[r2SCAN+rVV10] one O2 molecule on free-standing graphene with a divacancy, at the bottom of the physisorption potential well (remark: the molecule can also react with the sheet): center-of-mass distance from the midplane of the sheet = 2.90 angstrom, in-plane radial distance r of the center of mass from the defect center = 0.02 angstrom, acute angle of the molecular axis to the layer normal = 90 degrees, molecular Bader charge = -0.03 e, min. r(O_mol···C_sheet) = 3.17 angstrom, O-O bond length in the molecule = 1.227 angstrom